We ran PET-OMat-S+D3(BJ) (machine-learned potential) on cubic ZnO2 (-0.5% biaxial strain parallel to (110)) and found that its mean atomic volume is 10 Å^3/atom.
We ran LDA on Ca4SeTe3 (Cmmm, no. 65) (remark: doubtful) and found that its relative permittivity εr (electronic contribution, averaged over directions) is 6.972 and its directionally averaged long-wavelength refractive index is 2.640.
We ran HSE06 on Cu2PdTi (Pmmn, no. 59) (in the TiPdAu2 lattice) and found that its electronic density of states near the Fermi level (within about 0.2 eV) is 0.537 states/eV per atom.
We ran SCAN+rVV10 on delafossite AlAgO2 (R-3m, no. 166) and found that its computed minimum direct band gap is 3.208 eV.
We ran PBEsol on HgCu3Ti4 (I4/mmm, no. 139) and found that its heat of formation is 0.0 eV per atom.
When Ni2Mn (Fd-3m, no. 227) is calculated with OFR2 (remark: not the ground state), the mean atomic volume is 12 Å^3/atom.
We ran HSE06 on Zn2Pt3Mo (P4/mmm, no. 123) and found that its min. optical phonon freq. at Γ (imag. as negative) is 53.40 cm⁻¹.
When NaAgS (P-6m2) is calculated with PBEsol, the mean atomic volume is 21 Å^3/atom.
As measured, AuTa3 (A15, Pm-3n) has a band gap of 0 eV (a metal, no gap). When AuTa3 (Cmmm, no. 65) is calculated with HSE06, the computed energy band gap is 0.0 eV.
When ZnCdBe2Te4 (I-4, no. 82) is calculated with LDA, the computed energy band gap is 1.9 eV.
When TaSr2RbO5 (Immm, no. 71) is calculated with PBEsol, the min. optical phonon freq. at Γ (imag. as negative) is 71.02 cm⁻¹, the relative permittivity εr (electronic contribution, averaged over directions) is 3.999 and the directionally averaged long-wavelength refractive index is 2.000.
When CaMg3Se4 (Cm) (at 1 GPa) is calculated with HSEsol, the mean atomic volume is 25 Å^3/atom.
We ran optB88-vdW+SOC on Ti2VSe6 (R-3, no. 148) (in the SnTi2Se6 lattice) and found that its electronic density of states near the Fermi level (within about 0.2 eV) is 0.614 states/eV per atom, its maximum site-projected spin moment is 1.311 μ_B and its largest orbital moment magnitude on any atom is 0.034 μ_B.
In the lab, unstrained ZnS (4H, P63mc) shows a band gap of 3.85 eV. When 4H-ZnS (-0.8% [0001] uniaxial strain) is calculated with HSE12, the computed energy band gap is 3.8 eV.
When AlRhIrTa (I-4m2, no. 119) is calculated with HSE06, the mean atomic volume is 15 Å^3/atom.
When MnLiCsTe2 (I-4m2, no. 119) ((001) plane strained biaxially by +1.6%, remaining dimensions unchanged) is calculated with evGW0@r2SCAN (remark: not the ground state), the computed energy band gap is 2.9 eV.